Relaxed structures from a DFT study of these cases:
- a Si vacancy with N in place of C beside it near the interface of SiO2 on the polar faces of 4H-SiC
- a Si vacancy near the interface of SiO2 on the polar faces of 4H-SiC

They can include metastable forms and reference structures, such as a clean host or a free molecule. Learned potentials proposed many of the starting structures, and made any amorphous part.

A periodic cell (C90H8NO63Si119, charge +1), relaxed in r2SCAN:
281
Lattice="11.0972 0 0 -0.4268 11.089 0 -0.8096 0.6209 25.9901" pbc="T T T"
C 4.049 4.653 0.512
C 4.922 1.649 0.648
C 3.155 7.646 0.632
C 7.944 1.063 0.745
C 0.956 5.324 0.735
C 6.142 6.884 0.711
C 8.26 9.049 0.71
C 10.835 0.133 0.768
C 1.872 2.404 0.762
C 9.996 3.074 0.791
C 7.016 3.913 0.79
C 9.168 6.09 0.822
C 0.168 8.311 0.81
C 5.288 9.834 0.791
C 2.302 10.582 0.76
Si 3.614 2.917 1.232
Si 2.741 5.874 1.171
Si 5.721 5.153 1.303
Si 4.861 8.105 1.338
Si 1.881 8.841 1.343
Si 7.016 10.341 1.275
Si 1.444 0.684 1.377
Si 6.579 2.197 1.353
Si 0.59 3.601 1.384
Si 8.721 4.341 1.395
Si -0.242 6.608 1.44
Si 7.836 7.344 1.359
Si 9.966 9.521 1.38
Si 4.018 11.063 1.363
Si 9.618 1.387 1.496
C 2.736 5.869 3.137
C 6.577 2.176 3.245
C 3.605 2.922 3.17
C 5.71 5.138 3.212
C 4.86 8.095 3.23
C 1.888 8.829 3.239
C 7.015 10.332 3.203
C 4.018 11.058 3.249
C 1.452 0.693 3.262
C 9.585 1.412 3.335
C 0.604 3.635 3.268
C 8.717 4.382 3.272
C -0.242 6.597 3.299
C 7.853 7.343 3.25
C 9.979 9.542 3.267
Si 2.326 4.152 3.824
Si 4.431 6.369 3.838
Si 6.154 0.454 3.863
Si 3.168 1.203 3.855
Si 0.194 1.922 3.92
Si 8.282 2.657 3.892
Si 5.293 3.413 3.85
Si 10.428 4.867 3.895
Si 7.419 5.618 3.866
Si 1.478 7.094 3.853
Si 9.557 7.826 3.9
Si 6.569 8.593 3.852
Si 3.59 9.33 3.87
Si 0.598 10.052 3.875
Si 8.707 10.776 3.9
C 2.33 4.158 5.748
C 6.154 0.446 5.76
C 3.168 1.201 5.763
C 0.186 1.928 5.799
C 8.282 2.658 5.778
C 5.298 3.412 5.76
C 10.425 4.872 5.778
C 7.421 5.619 5.768
C 4.437 6.378 5.762
C 1.47 7.098 5.756
C 9.551 7.827 5.795
C 6.56 8.589 5.772
C 3.587 9.331 5.777
C 0.594 10.059 5.772
C 8.703 10.783 5.784
Si 1.464 0.698 6.396
Si 9.565 1.424 6.388
Si 6.572 2.166 6.382
Si 3.598 2.921 6.39
Si 0.627 3.659 6.389
Si 8.713 4.384 6.381
Si 5.713 5.141 6.385
Si 2.744 5.88 6.395
Si -0.241 6.597 6.379
Si 7.827 7.345 6.398
Si 4.853 8.101 6.412
Si 1.877 8.827 6.369
Si 9.983 9.558 6.396
Si 6.997 10.308 6.404
Si 4.024 11.058 6.388
C 1.464 0.701 8.29
C 9.572 1.423 8.265
C 6.573 2.158 8.271
C 3.601 2.917 8.292
C 0.641 3.664 8.275
C 8.719 4.38 8.264
C 5.706 5.146 8.287
C 2.745 5.885 8.32
C -0.239 6.599 8.258
C 7.802 7.345 8.304
C 1.851 8.845 8.258
C 9.976 9.562 8.281
C 6.999 10.311 8.3
C 4.025 11.056 8.287
C 4.835 8.121 8.381
Si 9.137 6.131 8.85
Si 7.874 0.953 8.922
Si 4.875 1.688 8.944
Si 1.903 2.428 8.927
Si 10.041 3.136 8.862
Si 6.987 3.885 8.853
Si 4.018 4.63 8.936
Si 1.047 5.38 8.945
Si 3.095 7.635 8.931
Si 0.148 8.324 8.88
Si 8.268 9.069 8.912
Si 2.321 10.56 8.883
Si -0.676 11.288 8.905
Si 6.083 6.858 8.978
Si 5.305 9.858 8.964
C 10.09 3.127 10.725
C 7.009 3.858 10.707
C 9.145 6.132 10.7
N 5.381 10.037 10.725
C 7.911 0.954 10.833
C 1.923 2.409 10.835
C 4.058 4.606 10.839
C 0.164 8.298 10.764
C 8.265 9.064 10.803
C 2.381 10.501 10.764
C -0.652 11.277 10.797
C 4.886 1.676 10.878
C 1.133 5.41 10.856
C 6.05 6.889 10.976
Si 8.753 4.361 11.13
Si 1.889 8.768 11.296
Si 1.497 0.662 11.395
Si -0.246 6.563 11.414
Si 7.874 7.327 11.434
Si 10.003 9.553 11.395
Si 7 10.315 11.408
Si 4.079 10.995 11.433
Si 9.619 1.447 11.46
Si 6.621 2.164 11.471
Si 3.603 2.898 11.52
Si 0.654 3.653 11.476
Si 5.77 5.022 11.451
Si 2.972 5.943 11.554
C 4.938 7.269 11.872
C 8.758 4.307 12.852
C 1.514 0.632 13.242
C 5.001 7.898 13.226
C 1.926 8.71 13.181
C 5.84 4.996 13.321
C -0.265 6.504 13.318
C 7.939 7.232 13.305
C 10.041 9.525 13.26
C 7.03 10.248 13.291
C 4.072 10.896 13.345
C 9.614 1.425 13.434
C 6.645 2.128 13.406
C 0.591 3.594 13.425
C 2.808 5.819 13.439
C 3.607 2.871 13.482
Si 7.662 5.395 13.838
Si 0.66 9.996 13.835
Si 3.203 1.075 13.943
Si 8.383 2.842 13.908
Si 10.219 4.758 13.877
Si 1.435 7.037 13.906
Si 9.624 7.786 13.87
Si 6.71 8.492 13.915
Si 3.595 9.108 13.911
Si 8.75 10.749 13.919
Si 6.195 0.377 13.97
Si 0.26 1.829 13.99
Si 5.374 3.341 14.013
Si 4.573 6.19 13.982
Si 2.261 4.138 14.082
C 8.749 4.372 15.18
H 1.256 7.223 15.341
O 9.535 7.931 15.494
O 3.425 8.802 15.527
O 0.747 10.134 15.481
O 8.721 10.493 15.548
O 6.051 0.386 15.58
O 3.014 0.935 15.571
O 0.48 1.588 15.638
O 5.526 3.573 15.64
O 4.875 6.14 15.592
O 6.97 8.547 15.558
O 2.005 4.418 15.694
Si 8.464 8.986 16.13
Si 1.58 0.471 16.198
H 8.731 4.411 16.266
Si 5.226 4.87 16.568
Si 3.132 8.196 17.043
Si 6.234 0.711 17.146
H 10.44 1.716 17.126
Si 2.418 5.093 17.123
O 2.475 6.708 17.052
O 7.466 1.746 17.29
O 3.904 4.544 17.431
O 4.9 1.422 17.746
O 6.312 5.236 17.693
O 4.581 8.151 17.735
O 8.725 8.931 17.694
O 1.24 11.455 17.797
O 6.101 10.37 17.863
O 10.023 1.474 17.962
O 2.142 9.091 17.961
Si 8.614 2.116 18.376
O 1.522 4.564 18.356
O 8.744 3.739 18.498
Si 5.596 9.026 18.628
O 8.96 6.443 18.682
Si 8.395 7.945 18.934
Si 1.505 10.263 18.899
O 6.783 8.014 19.046
Si 4.572 2.174 19.153
O 3.012 2.575 19.282
Si 5.916 4.99 19.292
O 5.515 3.434 19.427
Si 8.732 5.037 19.475
O 0.088 9.936 19.595
Si 1.902 3.671 19.677
O 8.144 1.428 19.763
H 4.864 5.886 19.762
O 4.858 9.497 19.968
O 2.52 10.6 20.134
O 0.552 2.95 20.209
O 7.269 5.18 20.158
O 4.974 1.108 20.288
O 9.063 8.551 20.259
O 9.842 4.832 20.622
Si 4.066 10.709 20.664
Si -0.985 9.661 20.78
O 2.444 4.622 20.901
Si 8.67 1.132 21.26
Si -0.502 3.562 21.296
O 9.272 10.963 21.255
O 9.523 2.442 21.716
O 1.05 6.674 21.761
O -0.209 9.018 22.049
O 7.354 0.888 22.198
Si 1.647 5.225 22.189
O 4.526 10.621 22.216
O 0.41 4.188 22.504
Si 0.199 7.633 22.752
Si 5.613 11.507 23.055
O 9.96 6.811 23.205
O 2.52 5.495 23.527
O 5.194 1.562 23.795
O 1.143 7.923 24.044
O 8.812 4.488 24.11
O 4.143 3.716 24.243
O 9.738 2.056 24.325
O 5.07 6.014 24.321
O 3.928 8.21 24.279
O 6.668 8.265 24.29
O 2.368 10.138 24.337
O 8.697 10.395 24.341
O 6.146 10.673 24.322
O -0.016 11.271 24.336
O 2.611 1.611 24.372
Si 9.576 5.902 24.478
Si 3.679 5.186 24.617
Si 4.078 2.212 24.743
Si 5.309 7.536 24.829
Si 2.429 8.582 24.767
Si 7.305 9.69 24.844
Si 1.485 11.346 24.904
Si 9.616 11.651 24.89
Si 8.773 3.148 25.051
O 7.416 2.171 25.335
O -0.108 5.687 25.296
O 8.54 6.795 25.364
H 0.981 3.038 25.656
H 6.235 4.524 25.685
H -0.662 8.884 25.704
H 4.447 10.464 25.688

A periodic cell (C90H8NO63Si119, charge +3), relaxed in HSE06:
281
Lattice="11.0972 0 0 -0.4268 11.089 0 -0.8096 0.6209 25.9901" pbc="T T T"
C 4.059 4.635 0.511
C 3.168 7.625 0.635
C 7.963 1.047 0.74
C 4.932 1.636 0.657
C 0.968 5.3 0.73
C 6.155 6.864 0.711
C 8.274 9.03 0.714
C 10.85 0.113 0.779
C 1.885 2.381 0.773
C 10.012 3.051 0.803
C 7.031 3.891 0.789
C 9.184 6.067 0.815
C 0.181 8.29 0.816
C 5.304 9.819 0.791
C 2.317 10.561 0.769
Si 3.627 2.899 1.23
Si 2.751 5.852 1.163
Si 6.594 2.176 1.35
Si 5.734 5.131 1.288
Si 7.853 7.321 1.346
Si 4.875 8.086 1.326
Si 1.895 8.819 1.339
Si 7.035 10.329 1.264
Si 1.458 0.661 1.381
Si 0.604 3.579 1.386
Si 8.737 4.318 1.391
Si -0.227 6.584 1.437
Si 9.98 9.5 1.377
Si 4.032 11.046 1.358
Si 9.633 1.364 1.502
C 2.749 5.843 3.131
C 6.594 2.153 3.246
C 3.619 2.899 3.17
C 5.726 5.112 3.202
C 7.875 7.319 3.24
C 4.877 8.075 3.222
C 1.903 8.805 3.239
C 7.034 10.315 3.196
C 4.035 11.039 3.246
C 1.467 0.667 3.271
C 9.601 1.388 3.345
C 0.618 3.609 3.274
C 8.734 4.357 3.273
C -0.223 6.571 3.3
C 9.999 9.52 3.27
Si 6.171 0.431 3.85
Si 3.183 1.18 3.845
Si 5.308 3.386 3.831
Si 2.34 4.125 3.809
Si 7.436 5.594 3.842
Si 4.446 6.343 3.805
Si 1.495 7.071 3.838
Si 6.594 8.576 3.814
Si 3.604 9.312 3.845
Si 0.21 1.895 3.916
Si 8.297 2.633 3.884
Si 10.444 4.842 3.886
Si 9.58 7.803 3.879
Si 0.617 10.026 3.87
Si 8.726 10.751 3.892
C 5.31 3.379 5.748
C 2.342 4.123 5.738
C 4.452 6.35 5.731
C 6.595 8.572 5.729
C 6.17 0.419 5.756
C 3.183 1.173 5.762
C 0.202 1.896 5.803
C 8.296 2.632 5.778
C 10.441 4.847 5.779
C 7.439 5.595 5.751
C 1.49 7.071 5.752
C 9.583 7.805 5.78
C 3.603 9.312 5.753
C 0.619 10.028 5.782
C 8.726 10.755 5.786
Si 5.726 5.107 6.328
Si 2.759 5.839 6.349
Si 7.861 7.327 6.33
Si 4.888 8.087 6.315
Si 1.482 0.668 6.39
Si 9.58 1.396 6.375
Si 6.586 2.139 6.365
Si 3.611 2.89 6.37
Si 0.639 3.627 6.37
Si 8.727 4.359 6.361
Si -0.221 6.573 6.36
Si 1.906 8.797 6.354
Si 10.009 9.53 6.388
Si 7.018 10.285 6.377
Si 4.038 11.033 6.368
C 5.715 5.111 8.248
C 7.852 7.336 8.245
C 4.894 8.105 8.246
C 1.481 0.663 8.296
C 9.581 1.393 8.262
C 6.58 2.131 8.266
C 3.61 2.881 8.286
C 0.647 3.628 8.265
C 8.727 4.359 8.26
C 2.758 5.838 8.285
C -0.22 6.579 8.259
C 1.91 8.795 8.285
C 10.013 9.528 8.292
C 7.02 10.29 8.287
C 4.036 11.028 8.283
Si 6.142 6.841 8.749
Si 10.042 3.106 8.843
Si 6.993 3.858 8.824
Si 9.151 6.112 8.819
Si 3.205 7.566 8.771
Si 7.881 0.93 8.91
Si 4.883 1.657 8.931
Si 1.907 2.394 8.915
Si 4.023 4.59 8.901
Si 1.044 5.343 8.9
Si 0.198 8.293 8.891
Si 8.292 9.055 8.882
Si 5.324 9.839 8.917
Si 2.341 10.526 8.891
Si -0.664 11.264 8.897
C 10.05 3.1 10.713
C 6.97 3.866 10.687
C 9.102 6.141 10.683
N 5.366 9.988 10.713
C 7.886 0.935 10.837
C 1.902 2.387 10.832
C 4.014 4.562 10.83
C 1.046 5.349 10.828
C 5.953 6.89 10.799
C 3.394 7.522 10.834
C 0.239 8.277 10.797
C 8.252 9.046 10.788
C 2.379 10.494 10.79
C -0.666 11.258 10.797
C 4.879 1.647 10.879
C 4.723 7.4 10.956
Si 8.725 4.353 11.099
Si 1.477 0.652 11.398
Si 5.714 5.001 11.422
Si -0.28 6.561 11.408
Si 7.844 7.338 11.405
Si 1.934 8.818 11.428
Si 10.014 9.535 11.387
Si 6.975 10.297 11.404
Si 4.077 10.978 11.433
Si 9.594 1.423 11.459
Si 6.602 2.162 11.462
Si 3.586 2.854 11.512
Si 0.6 3.601 11.466
Si 2.753 5.738 11.498
C 8.734 4.319 12.822
C 1.477 0.651 13.251
C 5.809 5.102 13.276
C -0.309 6.519 13.304
C 7.835 7.245 13.28
C 1.904 8.759 13.29
C 10.002 9.53 13.254
C 6.949 10.229 13.304
C 9.573 1.425 13.436
C 6.612 2.177 13.393
C 0.566 3.614 13.415
C 2.805 5.88 13.376
C 4.048 10.925 13.374
C 3.58 2.9 13.478
Si 7.641 5.4 13.812
Si 8.355 2.861 13.891
Si 10.187 4.769 13.86
Si 1.396 7.049 13.919
Si 9.57 7.803 13.856
Si 0.595 10.041 13.884
Si 8.705 10.743 13.925
Si 6.167 0.427 13.995
Si 3.151 1.117 13.961
Si 0.225 1.85 14.003
Si 5.336 3.406 13.997
Si 4.586 6.326 13.991
Si 6.644 8.491 14.031
Si 2.245 4.175 14.08
Si 3.462 9.289 14.139
C 8.715 4.39 15.148
H 1.255 7.147 15.364
O 9.496 7.917 15.472
O 0.663 10.181 15.517
O 8.701 10.477 15.542
O 6.045 0.427 15.593
O 2.97 0.935 15.576
O 0.466 1.637 15.643
O 5.517 3.658 15.602
O 4.823 6.183 15.59
O 6.972 8.537 15.63
O 1.976 4.491 15.666
O 3.325 8.921 15.695
Si 1.533 0.506 16.239
H 8.696 4.429 16.233
Si 8.479 8.987 16.17
Si 5.191 4.917 16.577
Si 2.377 5.117 17.131
O 2.424 6.735 17.082
Si 6.22 0.735 17.177
H 10.441 1.86 17.159
Si 3.062 8.217 17.198
O 7.462 1.747 17.316
O 3.862 4.564 17.4
O 4.887 1.458 17.747
O 6.268 5.283 17.695
O 8.764 8.931 17.717
O 4.53 8.163 17.821
O 1.228 11.466 17.823
O 6.055 10.375 17.855
O 10.016 1.53 17.954
O 2.054 9.083 18.088
O 1.485 4.56 18.34
Si 8.605 2.145 18.401
O 8.708 3.769 18.493
O 8.942 6.464 18.709
Si 5.575 9.055 18.674
Si 8.393 7.966 18.972
O 6.781 8.059 19.049
Si 1.46 10.312 18.981
Si 4.549 2.204 19.159
O 2.99 2.597 19.265
Si 5.89 5.023 19.306
O 5.483 3.471 19.411
Si 8.711 5.053 19.492
Si 1.88 3.685 19.678
O 0.043 10.022 19.665
O 8.162 1.445 19.783
H 4.839 5.919 19.774
O 4.846 9.546 20.003
O 0.537 2.966 20.208
O 7.244 5.202 20.16
O 2.503 10.649 20.179
O 4.957 1.144 20.288
O 9.048 8.578 20.289
O 9.82 4.831 20.627
Si 4.051 10.755 20.699
Si 10.081 9.685 20.845
O 2.434 4.649 20.876
Si 8.662 1.158 21.293
Si -0.505 3.576 21.306
O 9.232 10.97 21.323
O 9.529 2.456 21.737
O 1.055 6.691 21.763
O -0.228 9.014 22.084
O 7.339 0.932 22.212
Si 1.655 5.242 22.181
O 4.517 10.671 22.24
O 0.421 4.205 22.494
Si 0.201 7.628 22.769
Si 5.623 11.525 23.081
O 9.976 6.788 23.222
O 2.538 5.499 23.511
O 5.222 1.567 23.848
O 8.827 4.465 24.13
O 1.15 7.911 24.055
O 4.123 3.702 24.243
O 9.755 2.033 24.338
O 5.081 5.994 24.329
O 3.938 8.189 24.287
O 6.682 8.246 24.302
O 2.382 10.119 24.35
O 6.167 10.656 24.317
O 2.622 1.589 24.385
O 8.714 10.375 24.359
O -0.002 11.25 24.352
Si 9.591 5.877 24.488
Si 3.683 5.176 24.607
Si 4.077 2.206 24.756
Si 5.321 7.517 24.827
Si 2.442 8.564 24.769
Si 7.318 9.672 24.844
Si 1.498 11.325 24.91
Si 9.631 11.63 24.9
Si 8.793 3.123 25.062
O -0.101 5.66 25.315
O 7.444 2.146 25.36
O 8.562 6.769 25.378
H 0.993 3.01 25.668
H 6.252 4.5 25.684
H -0.65 8.864 25.712
H 4.464 10.449 25.688

A periodic cell (C90H8NO63Si119, charge +2, net moment 1 μB), relaxed in HSE06:
281
Lattice="11.0972 0 0 -0.4268 11.089 0 -0.8096 0.6209 25.9901" pbc="T T T"
C 4.056 4.63 0.513
C 3.166 7.62 0.638
C 7.961 1.042 0.742
C 4.931 1.63 0.659
C 0.966 5.295 0.733
C 6.153 6.858 0.713
C 8.271 9.026 0.714
C 10.848 0.108 0.781
C 1.884 2.375 0.773
C 10.011 3.045 0.805
C 7.029 3.885 0.79
C 9.182 6.062 0.816
C 0.179 8.284 0.818
C 5.303 9.813 0.792
C 2.315 10.555 0.771
Si 3.625 2.893 1.236
Si 2.749 5.847 1.172
Si 5.732 5.125 1.295
Si 4.873 8.081 1.333
Si 1.892 8.813 1.347
Si 7.033 10.323 1.273
Si 1.456 0.655 1.387
Si 6.594 2.17 1.355
Si 0.603 3.573 1.391
Si 8.735 4.313 1.396
Si -0.229 6.579 1.442
Si 7.851 7.316 1.352
Si 9.978 9.494 1.383
Si 4.032 11.039 1.364
Si 9.631 1.359 1.506
C 2.747 5.837 3.132
C 6.592 2.146 3.246
C 3.617 2.892 3.169
C 5.723 5.106 3.203
C 7.873 7.313 3.241
C 4.875 8.068 3.223
C 1.901 8.799 3.241
C 7.032 10.309 3.199
C 4.033 11.032 3.248
C 1.466 0.661 3.272
C 9.599 1.382 3.346
C 0.616 3.602 3.274
C 8.732 4.351 3.273
C -0.225 6.565 3.3
C 9.996 9.514 3.271
Si 5.306 3.38 3.837
Si 2.338 4.118 3.815
Si 7.434 5.588 3.849
Si 4.444 6.338 3.815
Si 1.493 7.065 3.846
Si 6.59 8.569 3.825
Si 6.169 0.424 3.857
Si 3.182 1.173 3.852
Si 0.208 1.889 3.921
Si 8.296 2.627 3.89
Si 10.442 4.837 3.891
Si 9.578 7.797 3.886
Si 3.603 9.304 3.855
Si 0.615 10.019 3.878
Si 8.723 10.744 3.899
C 5.308 3.372 5.745
C 2.341 4.116 5.734
C 7.436 5.588 5.75
C 4.45 6.344 5.731
C 6.59 8.564 5.733
C 6.168 0.412 5.758
C 3.181 1.165 5.763
C 0.2 1.889 5.803
C 8.294 2.626 5.779
C 10.439 4.841 5.778
C 1.488 7.064 5.752
C 9.579 7.798 5.779
C 3.601 9.303 5.757
C 0.617 10.02 5.782
C 8.723 10.748 5.788
Si 5.722 5.102 6.338
Si 7.857 7.321 6.345
Si 4.885 8.077 6.341
Si 1.48 0.659 6.396
Si 9.578 1.389 6.381
Si 6.583 2.132 6.37
Si 3.609 2.883 6.374
Si 0.638 3.62 6.373
Si 8.724 4.355 6.366
Si 2.758 5.832 6.36
Si -0.223 6.569 6.366
Si 1.904 8.789 6.37
Si 10.007 9.522 6.395
Si 7.014 10.275 6.386
Si 4.035 11.022 6.377
C 5.712 5.102 8.236
C 7.846 7.328 8.241
C 1.48 0.655 8.298
C 9.579 1.387 8.263
C 6.578 2.124 8.266
C 3.608 2.873 8.284
C 0.645 3.621 8.263
C 8.726 4.355 8.258
C 2.756 5.828 8.272
C -0.223 6.573 8.258
C 4.89 8.094 8.255
C 1.909 8.784 8.281
C 10.009 9.521 8.294
C 7.016 10.281 8.292
C 4.035 11.019 8.288
Si 10.039 3.102 8.844
Si 6.987 3.857 8.822
Si 9.145 6.112 8.822
Si 6.133 6.83 8.809
Si 3.205 7.552 8.833
Si 7.878 0.922 8.913
Si 4.881 1.65 8.932
Si 1.906 2.388 8.916
Si 4.022 4.588 8.898
Si 1.046 5.339 8.898
Si 0.202 8.288 8.895
Si 8.287 9.04 8.89
Si 5.319 9.818 8.926
Si 2.338 10.511 8.897
Si -0.666 11.256 8.9
C 10.051 3.098 10.712
C 6.969 3.866 10.683
C 9.098 6.142 10.684
N 5.365 9.985 10.721
C 7.885 0.933 10.837
C 1.902 2.385 10.83
C 4.016 4.567 10.823
C 1.046 5.349 10.823
C 5.966 6.885 10.755
C 3.381 7.523 10.784
C 0.24 8.276 10.799
C 8.251 9.038 10.795
C 2.378 10.485 10.795
C -0.665 11.254 10.798
C 4.878 1.646 10.876
Si 8.723 4.355 11.093
C 4.733 7.426 11.182
Si 1.482 0.645 11.395
Si 5.723 5.039 11.399
Si -0.283 6.561 11.4
Si 7.8 7.32 11.405
Si 1.965 8.78 11.427
Si 10.014 9.526 11.386
Si 6.977 10.291 11.404
Si 4.074 10.976 11.432
Si 9.594 1.422 11.454
Si 6.601 2.167 11.453
Si 3.588 2.865 11.502
Si 0.604 3.606 11.458
Si 2.762 5.777 11.473
C 8.734 4.324 12.817
C 1.479 0.654 13.251
C 5.811 5.112 13.264
C -0.309 6.523 13.3
C 7.834 7.253 13.295
C 1.912 8.764 13.299
C 10.008 9.533 13.255
C 6.954 10.234 13.308
C 9.576 1.43 13.431
C 6.612 2.185 13.387
C 0.569 3.619 13.411
C 2.805 5.887 13.363
C 4.051 10.93 13.374
C 3.582 2.906 13.47
Si 7.639 5.408 13.806
Si 8.355 2.866 13.882
Si 10.188 4.774 13.852
Si 4.588 6.352 13.946
Si 1.399 7.053 13.911
Si 9.569 7.806 13.854
Si 0.606 10.039 13.882
Si 8.711 10.747 13.92
Si 6.169 0.435 13.984
Si 3.155 1.123 13.954
Si 0.228 1.855 13.995
Si 5.336 3.422 13.979
Si 6.636 8.499 14.045
Si 2.252 4.188 14.063
Si 3.486 9.278 14.135
C 8.716 4.39 15.141
H 1.252 7.141 15.356
O 9.511 7.928 15.475
O 0.665 10.187 15.519
O 8.713 10.491 15.542
O 6.051 0.439 15.587
O 2.97 0.952 15.573
O 0.46 1.641 15.641
O 5.514 3.669 15.591
O 4.817 6.201 15.559
O 6.984 8.554 15.645
O 1.986 4.498 15.658
O 3.327 8.945 15.705
Si 1.534 0.514 16.228
H 8.697 4.428 16.226
Si 8.494 8.999 16.165
Si 5.191 4.942 16.544
H 10.421 1.827 17.127
Si 2.385 5.131 17.114
O 2.427 6.748 17.083
Si 6.219 0.745 17.164
Si 3.065 8.23 17.19
O 7.457 1.76 17.319
O 3.873 4.588 17.392
O 4.884 1.461 17.741
O 6.271 5.304 17.669
O 8.779 8.947 17.716
O 4.531 8.172 17.827
O 1.229 11.474 17.818
O 10.015 1.537 17.949
O 6.058 10.389 17.852
O 2.058 9.088 18.096
O 1.495 4.577 18.331
Si 8.605 2.153 18.396
O 8.71 3.777 18.495
O 8.949 6.476 18.707
Si 5.58 9.068 18.666
Si 8.401 7.979 18.962
O 6.789 8.074 19.044
Si 1.466 10.324 18.974
Si 4.553 2.217 19.146
O 2.994 2.612 19.261
Si 5.888 5.038 19.274
O 5.489 3.484 19.389
Si 8.707 5.065 19.486
Si 1.884 3.703 19.666
H 4.834 5.931 19.746
O 0.054 10.034 19.673
O 8.168 1.455 19.783
O 4.86 9.565 20
O 7.236 5.22 20.141
O 0.537 2.987 20.195
O 2.511 10.666 20.172
O 4.962 1.165 20.284
O 9.055 8.584 20.286
O 9.808 4.841 20.631
Si 4.059 10.774 20.69
Si 10.086 9.691 20.845
O 2.436 4.66 20.872
Si 8.667 1.165 21.291
Si -0.505 3.588 21.299
O 9.233 10.974 21.323
O 9.539 2.46 21.734
O 1.054 6.697 21.764
O -0.231 9.015 22.088
O 7.343 0.942 22.212
Si 1.657 5.248 22.178
O 4.519 10.687 22.233
O 0.423 4.211 22.488
Si 0.198 7.629 22.773
Si 5.627 11.532 23.08
O 9.975 6.785 23.224
O 2.539 5.501 23.509
O 5.226 1.571 23.853
O 8.83 4.458 24.13
O 1.147 7.909 24.058
O 4.112 3.698 24.241
O 9.754 2.027 24.338
O 5.078 5.989 24.33
O 3.935 8.181 24.288
O 6.677 8.244 24.304
O 6.168 10.652 24.308
O 2.625 1.579 24.385
O 2.38 10.112 24.351
O 8.713 10.371 24.36
O -0.003 11.246 24.353
Si 9.59 5.872 24.491
Si 3.68 5.173 24.612
Si 4.076 2.203 24.762
Si 5.318 7.512 24.833
Si 2.44 8.559 24.776
Si 7.316 9.669 24.847
Si 1.497 11.319 24.916
Si 9.63 11.625 24.905
Si 8.795 3.118 25.067
O -0.101 5.659 25.315
O 7.446 2.139 25.361
O 8.556 6.761 25.377
H 0.991 3.004 25.669
H 6.25 4.494 25.686
H -0.651 8.859 25.713
H 4.464 10.444 25.689
